First-principles data

Ni2PdPt (P2/m), on the lattice of CoPtNi2 by PBE => total magnetic moment per atom 0.49 μ_B/atom
Mn2NZn2 (Cmmm) by PBEsol (remark: not the ground state) => total magnetic moment per atom 0.68 μ_B/atom
BaCrAlO4 (C2) by r2SCAN => total magnetic moment per atom 0.43 μ_B/atom
ScCrInC (P-6m2), on the lattice of ScNbInC by r2SCAN => total magnetic moment per atom 0.60 μ_B/atom
Bi2FeO6Ti (Amm2), -1.5% biaxial strain in the (001) plane by PBE => total magnetic moment per atom 0.40 μ_B/atom
BeCo3O4 (P3m1), on the lattice of BeMg3O4 by LDA => total magnetic moment per atom 1.03 μ_B/atom
TlFeSiO4 (P213) by PBE+U => total magnetic moment per atom 0.00 μ_B/atom
CuMoTi (F-43m), on the lattice of TiMoAl by PBEsol => total magnetic moment per atom 0.91 μ_B/atom